Simulation summary

[optB88-vdW//rev-vdW-DF2] adsorbed NH2 on a molybdenum (110) surface already covered with 1.7 ethylbenzene molecules per square nanometer, 1.75 nm² cell, PhEt: ethylbenzene (remark: the same calculation in rev-vdW-DF2 missed its lab check on clean surfaces; the search may have missed a lower arrangement of the layer; the clean surface's cell may differ in width): change in adsorption energy from the clean surface (positive if weaker) = 0.11 eV
[r2SCAN+rVV10//rev-vdW-DF2] HCOO adsorbed on Ru(0001) precovered with 0.6 cymene per nm², 1.59 nm² cell, cymene: p-cymene (remark: the same calculation in rev-vdW-DF2 missed its lab check on clean surfaces; the clean surface's cell may differ in width): change in adsorption energy from the clean surface (positive if weaker) = -0.02 eV